Calculated properties

At the r²SCAN+D3(BJ) level, a neutral antimony antisite on the selenium site (next to 1 Al and 2 Sb) in monoclinic AlSbSe4 (space group #12) (relative to the pure elements, supercell of 36 atoms) (remark: doubtful: it includes the strain energy of another functional's geometry) shows an E_f of -0.77 eV. According to HSE06, the neutral aluminum vacancy (site 2 of 5) in monoclinic InAl7N8 (space group #8) (supercell of 32 atoms) has a calculated E_gap (HOMO-LUMO) of 1.440 eV, a net μ_spin per cell of 3 Bohr magnetons and a largest atomic spin magnetic moment of 0.646 Bohr magnetons.